DFT results

formula, space group, case, theory, remark, "Eb to the dislocation (q = 0, Eb > 0 attractive) [eV]"
Si (silicon), "Fd-3m, cubic", "interstitial C at the perfect 60° dislocation, Burgers vector 1/2⟨110⟩, line along ⟨110⟩, glide plane (111), core structure: glide set, with a 5/7 ring and its core atoms paired along the line, one defect per 15.4 Å of line", HSE06 on r2SCAN geometries, the same calculation in r2SCAN missed its lab check, 1.94